Formula; Symmetry; System; Functional; Remark; Result
CuAgAl2Te4; Aem2; -; DFT (PBEsol); doubtful: the gap is so narrow that the bands may be inverted; average electron effective mass 0.09 mₑ
Mo2V2C3; R3m; -; PET-OMAD-S (machine-learned potential); -; "c44 91.66 GPa; Hill-averaged Poisson ratio 0.314; longitudinal wave velocity of the polycrystalline aggregate 7.519 km s⁻¹; transverse elastic wave velocity in the polycrystal 3.918 km s⁻¹; elastic Debye temperature θ_D 600.5 K"
Cd₃PbTe₄; P-43m, no. 215; -; DFT (r2SCAN); -; formation energy per atom -0.46 eV/atom
thallium hexafluoroantimonate; R-3m, no. 166; initial space group C2/m; PET-MAD-S 1.6 (machine-learned potential); -; bulk elastic modulus 20 GPa
BaSrNb4O12; P2/m; -2.4% biaxial strain in the (100) plane; DFT (PBEsol); -; volume per atom 13.2 Å3/atom
CrPdP; P-62m, no. 189; parallel magnetic moments; DFT (PBEsol); -; net magnetization 1.00 μB per atom
CdPbAs₂; Amm2, no. 38; -; DFT (r2SCAN); -; density of electronic states g(E) within roughly 0.4 eV on either side of the Fermi level 0.234 states/eV per atom
ordered GaSb₀.₂₅As₀.₇₅; Pm, no. 6; -; hybrid DFT (HSE06); -; "crystallographic density D_x 5.339 g/cm³; nearest-neighbor distance averaged over all atoms 2.479 Å"
Na₂FeRuSe₆; R-3, no. 148; -; DFT (PBEsol); -; net magnetization 0.23 μB per atom
Nb3Se2; I4/mmm; +3% biaxial strain in the (001) plane, other dimensions held; r²SCAN+D3(BJ); -; "density of electronic states g(E) within roughly 0.2 eV on either side of the Fermi level 0.442 states/eV per atom; strain energy E_s 38.19 meV atom⁻¹; average of the two in-plane principal stresses (tension taken as positive) 10.28 GPa"
lithium lutetium fluoride; P2/c, no. 13; -; DFT (PBEsol); -; volume per atom 11.3 Å3/atom
Sc₂IrNi₂Pt; C2/c, no. 15; -; hybrid DFT (HSE06); -; theoretical band gap 0.00 eV
CrB-type LaGa; Cmcm, no. 63; -; MACE-MPA-0 (machine-learned potential); -; volume per atom 27.9 Å3/atom
ScHf2N3; P-3m1; -; DFT-LDA; doubtful: it includes the strain energy of another functional's geometry; formation energy per atom -2.51 eV/atom
W4Te3; R-3m; -; r²SCAN+D3(BJ); -; formation energy per atom 0.68 eV/atom
RuCu₃Al₃; R3m, no. 160; -; SevenNet-l3i5 (machine-learned potential); -; volume per atom 13.7 Å3/atom
Y₄AlSb₅; I4/m, no. 87; -; PET-OMAD-S (machine-learned potential); -; formation energy per atom -0.87 eV/atom
ordered ZrVS₃.₅Se₀.₅; Cm, no. 8; cell parameters taken from Zr₂Sn₂S₇Se; DFT (r2SCAN); -; max. atomic spin moment m_s 1.461 μ_B
NbMoRuCo; F-43m; +2.4% uniaxial strain along [111]; AM05; -; net magnetization 0.09 μB per atom
Ga2Se2Te; I41md; +1% biaxial strain in the (100) plane, other dimensions held; DFT (PBEsol); -; theoretical band gap 1.59 eV
Pb₃Y₂MoO₉; P-3m1, no. 164; -; revTPSS; -; harmonic average of the effective mass of holes over crystal directions 1.781 mₑ
LiTaI₆; C2/m, no. 12; -; DFT-LDA; -; harmonic average of the effective mass of holes over crystal directions 0.787 mₑ
CdSr₂RhO₅; Immm, no. 71; under biaxial strain of -2.25% in the (001) plane, other dimensions fixed; PBEsol+DMFT; -; "largest long-lived d-shell local moment in the paramagnetic state 0.220 μ_B; instantaneous d-shell moment (maximum over sites) 1.343 μ_B; quasiparticle mass enhancement 1.242"
PbZn₅S₄Te₂; R3, no. 146; -; hybrid DFT (HSE06); -; theoretical band gap 2.97 eV
GeH3Cl; Cmc21; at 4 GPa; rVV10; -; average electron effective mass 0.44 mₑ
scheelite-type CaMoO4; I41/a; -; rMS-RPBEl; -; harmonic average of the effective mass of holes over crystal directions 2.263 mₑ
In₂BiS; R-3m, no. 166; -; r²SCAN+D4; -; density of electronic states g(E) within roughly 0.2 eV on either side of the Fermi level 0.406 states/eV per atom
CrCu₃; Pmmn, no. 59; -; DFT (r2SCAN); not the ground state; net magnetization 0.96 μB per atom
CsRb₂RhO₄; I-4m2, no. 119; uniaxial [001] strain of -2%; hybrid DFT (HSE06); -; "max. atomic spin moment m_s 0.920 μ_B; strain energy E_s 0.965 meV atom⁻¹; uniaxial stress (+ tensile, − compressive) -0.610 GPa"
SnBrI; Pnma, no. 62; biaxial ε_∥ = +0.5%, (001) plane; r²SCAN+rVV10; -; average electron effective mass 0.44 mₑ
Pd₂Ge; P4/nmm, no. 129; -; DFT (PBEsol); -; "transverse elastic wave velocity in the polycrystal 1.950 km s⁻¹; elastic Debye temperature θ_D 265.3 K"
NaCl-type tin arsenide; -; -; DFT-LDA; without LO-TO splitting; highest-frequency Γ mode without LO–TO splitting 97 cm⁻¹